PET-OMAD-S (machine-learned potential) predicts that the (100) surface of Sr3Cu2Ga7 (C2/m) (9.1 Å film) has an E_surf of 0.77 J m-2. hybrid DFT (HSE06) predicts that the (110) surface of TiRhCuSn (F-43m) (4.4 Å film) (remark: doubtful: it includes the strain energy of another functional's geometry) has an E_surf of 1.58 J m-2. SevenNet-l3i5 (machine-learned potential) predicts that a (110)-oriented MgLaNiAl surface (No. 36) (7.9-Å-thick slab) has an E_surf of 0.86 J m-2. r2SCAN+rVV10 predicts that the (010) surface of Rb4NiO4 (C2/m) (12.7 Å film) (remark: doubtful: it includes the strain energy of another functional's geometry) has an E_surf of 0.72 J m-2. MACE-MPA-0 (machine-learned potential) gives a (110)-oriented LaYInGa surface (No. 216) (10.5-Å-thick slab) an E_surf of 0.84 J m-2. DFT (r2SCAN) gives a (10-10)-oriented Y3PBi2 surface (No. 164) (10.9-Å-thick slab) (remark: doubtful: it includes the strain energy of another functional's geometry) an E_surf of 1.35 J m-2. hybrid DFT (HSE06) gives a (100)-oriented MgLaCu2Al surface (No. 119) (8.3-Å-thick slab) (remark: doubtful: it includes the strain energy of another functional's geometry) an E_surf of 1.08 J m-2. hybrid DFT (HSE06) predicts that a (101)-oriented Zr5Al3 surface (No. 140) (7.2-Å-thick slab) (remark: doubtful: it includes the strain energy of another functional's geometry) has an E_surf of 1.80 J m-2.